We ran PBE0-D3(BJ)//ωB97X-D3(BJ) on the gas-phase protolysis TiCp(OH)Cl2 + H2O → TiCp(OH)2Cl + HCl (remark: the same calculation in ωB97M-V missed its lab check on transition metals' reaction enthalpies) and found that its reaction enthalpy ΔHr (298 K) is 35.8 kJ mol⁻¹. We ran PBE0-D3(BJ)//ωB97X-D3(BJ) on the gas-phase addition Mo((CH₃)₃CN)2(N(CH₃)₂)2 + N₂H₄ -> Mo((CH₃)₃CNH)((CH₃)₃CN)(N(CH₃)₂)2(NH₂NH) (remark: not checked against measurements) and found that its reaction enthalpy ΔHr (298 K) is 17.9 kJ mol⁻¹. When the homogeneous gas-phase protolytic reaction between SiHCl₃ and (CH₃)₃CNH₂ producing SiHCl₂NHC(CH₃)₃ and HCl is calculated with CCSD(T)//ωB97X-D3(BJ), the reaction enthalpy ΔHr (298 K) is 14.0 kJ mol⁻¹. When the gas-phase ligand exchange SiCl(CH3)3 + GeH4 → SiH(CH3)3 + GeH3Cl is calculated with PW6B95-D3(BJ)//ωB97X-D3(BJ) (remark: not checked against measurements), the reaction enthalpy ΔHr (298 K) is 47.0 kJ mol⁻¹. When the gas-phase abstraction Ga(CH3)3 + Br → Ga(CH2)(CH3)2 + HBr is calculated with PW6B95-D3(BJ)//ωB97X-D3(BJ), the reaction enthalpy ΔHr (298 K) is 52.1 kJ mol⁻¹. When the homogeneous gas-phase protolytic reaction between RuO(NH₂)₂F₂ and NH₃ producing RuO(NH₂)₃F and HF is calculated with r2SCAN-D4//ωB97X-D3(BJ) (remark: the same calculation in ωB97M-V missed its lab check on transition metals' reaction enthalpies), the reaction enthalpy ΔHr (298 K) is 5.7 kJ mol⁻¹. We ran ωB97M-V//ωB97X-D3(BJ) on the gas-phase oxidative addition Pt(CH2CHCH2)2 + N2H4 → Pt(CH2CHCH2)2(NH2)2 (remark: this method missed its lab check on transition metals' reaction enthalpies; a species has a lower, rearranged form) and found that its reaction enthalpy ΔHr (298 K) is 32.9 kJ mol⁻¹, its Gibbs free energy change for the reaction at 100 °C and 1 bar is 96.3 kJ mol⁻¹, its Gibbs free energy change for the reaction at 200 °C and 1 bar is 112.8 kJ mol⁻¹, its Gibbs free energy change for the reaction at 300 °C and 1 bar is 128.9 kJ mol⁻¹ and its Gibbs free energy change for the reaction at 400 °C and 1 bar is 144.7 kJ mol⁻¹. We ran PW6B95-D3(BJ)//ωB97X-D3(BJ) on the homogeneous gas-phase protolytic reaction between Hf(CH₃O)₄ and PH₃ producing Hf(CH₃O)₃(PH₂) and CH₃OH (remark: the same calculation in ωB97M-V missed its lab check on transition metals' reaction enthalpies) and found that its reaction enthalpy ΔHr (298 K) is 108.9 kJ mol⁻¹.